Calculated properties

When Ca2Br3F [Pn-3m] is calculated with r²SCAN+D3(BJ)-ATM, the orientationally averaged effective hole mass (harmonic average) is 0.710 m₀ and the highest Γ-point phonon frequency of the simulation cell is 247.5 cm-1.